Simulation summary

The reaction O-H* + MoCl5 → O-MoCl4* + HCl on amorphous Ta2O5 with 4.7 OH per nm² (1.27 nm² cell) was studied in r²SCAN+rVV10 (remark: not checked against measurements; one patch of a glass that a learned potential made; other bonds change too; the slab has a lower form), where its reaction energy to the adsorbed products, relative to the separated reactants equals -2.18 eV, its E(separated products) − E(separated reactants) equals -1.93 eV and its by-product desorption energy equals 0.25 eV.